DFT results

AgS4Br (I41/a); PET-OMat-S (machine-learned potential) (remark: doubtful: it relaxed to a cell whose proportions differ from the given one's by over 8%); softest optical mode frequency at q = 0 (negative if unstable): -152.3 cm-1
WTa2 (I4/mmm, tetragonal); PET-OMat-S (machine-learned potential); volume: 17.5 A^3/atom
NbHf2MoC4 (Cmm2, orthorhombic), on the lattice of NbW2MoC4; LDA; density of electronic states g(E) within roughly 0.2 eV on either side of the Fermi level: 0.600 states/eV per atom
CuAl2 (Cmmm); LDA; density of electronic states g(E) within roughly 0.2 eV on either side of the Fermi level: 0.344 states/eV per atom
InAlO3 (R3m, rhombohedral), -1.5% biaxial strain in the (10-10) plane; MACE-MPA-0 (machine-learned potential) (remark: without LO-TO splitting); ω_max(Γ): 643 cm-1
GeSi2O6 (C2, monoclinic), -1% uniaxial strain along [001]; rigid-ion Morse (force field); E_strain: 0.326 meV per atom; σ (uniaxial, tension positive): -0.742 GPa
Gd2Co3Sn5 (Ibam, orthorhombic); PBE+U; net magnetization: 1.37 Bohr magnetons per atom
indium monoselenide (InSe) (I4/mcm, tetragonal); vdW-DF-C09; volume: 27.3 A^3/atom